r2SCAN+rVV10//rev-vdW-DF2 predicts that the reaction Al(CH3)3* → Al(CH3)2* + CH3* on Al/Ni-terminated NiAl(110) precovered with 8.5 CO per nm² (simulation cell of 0.94 nm² in the surface plane) (remark: the same calculation in rev-vdW-DF2 missed its lab check on clean surfaces' barriers; the barrier may be far too high, as the top wasn't joined to the reactant; no saddle, as the path falls straight to the products) has a height of the proposed path's energy maximum above the individually adsorbed products of 0.41 eV.